First-principles data

- monoclinic MnLi2F5 (C2/c, No. 15): HSE06 theoretical smallest valence-to-conduction band separation at the same k-point 4.25 eV